First-principles data

Within r2SCAN+rVV10, hexagonal La2O3(0001), initially bare, with 3.3 O per nm² each replaced by 2 F (cell area 1.20 nm²) (remark: a rebuilt layer, which a real surface needn't reach; from a provisional projection) is found to have a mean F-La ICOHP (added F bonded to 3 La) of -2.41 eV and a mean F-La bond order ICOBI (added F bonded to 3 La) of 0.27.